Simulation summary

r2SCAN with HSE06 band edges gives Mo3Ga deposited on InAs(100) (remark: this method failed its lab check) a φBn of -0.43 eV and a φBp of 0.68 eV.

r2SCAN+rVV10 gives Ti-terminated Ti5Si3(10−11) with a Cr(110) overlayer a work of separation W_sep of 3.62 J m-2, a metal–substrate work of adhesion Wa (not exceeding 2σ_metal) of 3.62 J m-2, a wetting angle of 81 deg and an interfacial separation of 1.87 Å.

DFT-r2SCAN gives Au2Bi on 6H-SiC(000-1) an interfacial energy per unit area (γ_int) of 1.30 J m-2.

HSE06 + SOC predicts that the interface of In0.75Al0.1875Ga0.0625As with InP0.875As0.125, strained to InP0.875As0.125 (001) has a conduction band offset of InP0.875As0.125 with respect to In0.75Al0.1875Ga0.0625As of 0.152 eV, a valence band offset of In0.75Al0.1875Ga0.0625As with respect to InP0.875As0.125 of 0.317 eV, a computed Eg(In0.75Al0.1875Ga0.0625As) of 0.757 eV and a computed Eg(InAs0.125P0.875) of 1.227 eV.

r2SCAN+rVV10 gives tetragonal Ni2B(101) on an orthorhombic BaMgF4(010) substrate (remark: this method failed a lab check: work of separation) a work of separation W_sep of 0.60 J m-2.

r2SCAN+rVV10 gives a bilayer of Hf2PTe2 a layer-breathing force constant per unit area (Kz) of 49.9 GPa/nm, a tangential stiffness of 17.3 GPa/nm and a gap between the layers' outermost nuclei of 3.353 Å.

DFT-r2SCAN predicts that TaSi on amorphous Al2O3 (remark: a learned potential made the glass; this method failed a lab check: effective work function on HfO₂) has an effective workfunction Φ_eff of 4.086 eV.

r2SCAN+rVV10 with HSE06 band edges predicts that a hexagonal Ba4Ta2O9(10-10)/cubic CdS(110) stack has a valence band offset of Ba4Ta2O9 with respect to CdS of 0.20 eV and a conduction band offset of Ba4Ta2O9 with respect to CdS of 3.69 eV.